Ba2Ir2Ge2B (C2/m) was studied in DFT-r2SCAN, where its Ba 5d partial density of states at the Fermi level per eV per Ba atom equals 0.33, its Ir 5d partial density of states at the Fermi level per eV per Ir atom equals 0.30, its Ge 4s partial density of states at the Fermi level per eV per Ge atom equals 0.012, its Ge 4p partial density of states at the Fermi level per eV per Ge atom equals 0.31 and its B 2p partial density of states at the Fermi level per eV per B atom equals 0.16.